Formula, Case, Theory, Remark, Breaking Rh-P bond distance at the TS [angstrom], Magnitude of the TS imaginary frequency with the slab atoms held fixed [cm-1], Bader charge on the adsorbate in the transition state (net) [e], Zero-point energy correction to the forward activation energy [eV]
"RhCl(PF₃)₂(ads) → RhCl(PF₃)(ads) + PF₃(ads) on Al-covered Rh(111), initial Al coverage 11.4 atoms nm⁻²", cell cross-section 1.57 nm^2, rev-vdW-DF2, "the surface itself rearranges; counts from the reactant's rearranged layer; the top may be too high, as its layer is in a higher form than the reactant's; the search may have missed a lower arrangement of the layer", 2.86, 84, -2.52, -0.03